{"formula": "SiCO4", "sg": "C2, no. 5", "case": "at 7.5 GPa", "xc": "DFT-HSE06", "calculated electronic band gap [eV]": 6.82}
{"formula": "Co2AlNi", "sg": "P-6m2, no. 187", "xc": "RPBE", "calculated electronic band gap [eV]": 0.00}